According to ωB97X-D3(BJ), the transition state of the gas-phase protolysis TaF5 + H2O2 → Ta(OOH)F4 + HF (singlet path) has an imaginary frequency magnitude of 337 1/cm and a sum of Hirshfeld charges on the atoms of the first reactant of -0.04 e.
According to ωB97X-D3(BJ), the transition state of the gas-phase reaction CH3CH2SH + Si(OH)3(Si(OH)3) → SiH(OH)3 + Si(OH)3(SCH2CH3) (singlet path; second reactant: a molecular model of an oxygen vacancy, which is an Si-Si bond; surface modeled: silica) has an imaginary frequency magnitude of 328 1/cm and a sum of Hirshfeld charges on the atoms of the first reactant of 0.36 e.
According to ωB97X-D3(BJ), the Co(CH2CHCH2)(CO)3 + HCl → CoCl(CO)3 + CH3CHCH2 TS (protolysis, gas phase) (triplet pathway) has an imaginary frequency magnitude of 356 1/cm, a sum of Hirshfeld charges on the atoms of the first reactant of 0.11 e and an integrated spin density on the atoms of reactant 1 of 1.95.
According to ωB97X-D3(BJ), the transition state of the gas-phase insertion Si(CH3)3(N(CH3)2) + SiF2 → CH3N(CH3)Si(CH3)2SiF2CH3 (singlet reaction channel) has an imaginary frequency magnitude of 356 1/cm and a sum of Hirshfeld charges on the atoms of the first reactant of 0.16 e.